First-principles data

Compound; System; Theory; Remark; Shortest bond length Cl-Cu (to the surface) [Å]; Longest bond length Cl-Cu (to the surface) [Å]; Height above the adsorbate-free surface's top heavy atom [Å]
clean Cu(111) surface; "Cl atom (bonded to 3 Cu of the surface; one of 3 alike) of reacted BiCl3 (split into Bi (on Cu) and 3 × Cl (on Cu)), θ = 1.14 nm⁻²"; r²SCAN+rVV10; other products may be lower; 2.33; 2.41; 1.9